When a free-standing 6-cation-layer (0001) slab of hexagonal P-3m1 La2O3 (indexed with a = 3.9 Å, b = 3.9 Å, c = 6.1 Å, (2×2) surface cell, unpassivated) is calculated with PBEsol on r2SCAN+rVV10 geometries (remark: not checked against measurements), the surface energy σ (mean of both faces) is 0.79 J/m2, the energy relative to bulk hexagonal (P-3m1) phase is 220.6 meV per cation and the unsigned vacuum potential jump ΔV_vac between opposite faces is 0.00 eV.